{"formula": "β-Si3N4", "sg": "P63/m", "case": "Ir_i defect, charge -1, atom: Ir with 4 N at 2.15 to 2.78 Å and 4 Si at 2.29 to 2.72 Å, part of the defect", "xc": "r2SCAN ΔSCF", "remark": "such values missed their lab check, which had only other elements; the frozen core may make Ir's shifts too large", "core-level Ir 4f binding-energy shift (relative to interstitial Ir at charge -3) [eV]": 1.05, "initial-state part of the Ir 4f shift (relative to interstitial Ir at charge -3) [eV]": 1.08, "final-state (screening) part of the Ir 4f shift (relative to interstitial Ir at charge -3) [eV]": -0.03}
{"formula": "alpha-Ge", "case": "Ir_Ge defect, at the measured lattice, charge +1, atom: Ir with 4 Ge at 2.38 Å, part of the defect", "xc": "r2SCAN ΔSCF", "remark": "such values missed their lab check, which had only other elements; the reference defect: the ground state's spin is unsure; one k-point can split like atoms by about 0.3 eV; the frozen core may make Ir's shifts too large; less sure, as charge may have moved towards the hole", "core-level Ir 4f binding-energy shift (relative to Ir on Ge's site at charge -1) [eV]": 0.73, "final-state (screening) part of the Ir 4f shift (relative to Ir on Ge's site at charge -1) [eV]": -0.06}